Calculated properties

We ran r2SCAN ΔSCF on HSE06 geometries on a Si atom (bonded to 4 Si at 2.32 to 2.34 Å; 2.8 Å from the defect's centre; 7.7 Å into the Si from the interface) at interstitial H (charge +1; 8.1 Å into the Si from the interface) in a stack of SiO2/Si(001) stack compressed biaxially by 1.5% (remark: atoms' shifts narrowly missed their lab check; one small model of the interface; the frozen core made Si's shifts 12% too large in test molecules) and found that its Si 2p BE shift vs. the same atom without the defect is 0.37 eV.